First-principles data

crystal & case & method & remark & core-level Zr 3d5/2 binding energy (from the vacuum level of the adsorbate-free surface, calibrated to one measured line) [eV] \\
\hline
bare m-ZrO2(-111) surface & surface Zr atom (bonded to 6 O, and to S of the adsorbate; 1.1 Å below the adsorbate-free surface's top heavy atom) beside intact adsorbed EtSH, coverage 0.75 per nm² & HSE06 ΔSCF on r2SCAN+rVV10 geometries & its lab check passed, but had no case like this; its calibration, in a metal, may not carry over; less sure for a transition metal in a compound & 186.87 \\